First-principles data

Task: estimate the DFT-r2SCAN result for glassy Si0.76Y0.13Al0.11Ox (remark: a learned potential made the glass).
Answer: static relative permittivity 5.696

Task: estimate the DFT-r2SCAN result for glassy Hf0.47Al0.25Zr0.16Ta0.12O1.94 (remark: a learned potential made the glass).
Answer: static relative permittivity 16.936

Task: estimate the DFT-r2SCAN result for glassy silicon zirconium oxynitride (Si0.9Zr0.1O0.494N1.004) (remark: a learned potential made the glass).
Answer: static relative permittivity 8.445

Q: What does DFT-r2SCAN give for glassy silicon calcium zirconium oxynitride (Si0.64Ca0.23Zr0.13O0.812N0.638) (remark: a learned potential made the glass)?
A: The static relative permittivity is 10.805.

Q: What does DFT-r2SCAN give for glassy Hf0.8Zr0.11Al0.09Ox (remark: a learned potential made the glass)?
A: The static relative permittivity is 18.605.

Q: What does DFT-r2SCAN give for glassy Al0.53Ba0.22Hf0.13Sr0.12O1.4 (remark: a learned potential made the glass)?
A: The static relative permittivity is 11.864.

Q: What does DFT-r2SCAN give for glassy Ta0.51Si0.49O2.25 (remark: a learned potential made the glass)?
A: The static relative permittivity is 8.648.

Q: What does DFT-r2SCAN give for glassy Te0.55As0.31Ge0.14 (remark: a learned potential made the glass)?
A: The static relative permittivity is 23.615.

Q: What does DFT-r2SCAN give for amorphous AlN (remark: a learned potential made the glass)?
A: The static dielectric constant is 9.81 and the ε_∞ is 4.37.

Q: What does DFT-r2SCAN give for a-Si$_{24.4}$Al$_{17}$O$_{26.9}$N$_{31.6}$ (remark: a learned potential made the glass)?
A: The static relative permittivity is 8.101.

Q: What does DFT-r2SCAN give for glassy Al0.8Hf0.2Ox (remark: a learned potential made the glass)?
A: The static relative permittivity is 10.559.

Task: estimate the DFT-r2SCAN result for amorphous Hf43La38Al19 oxynitride with 26% N (remark: a learned potential made the glass).
Answer: static relative permittivity 21.025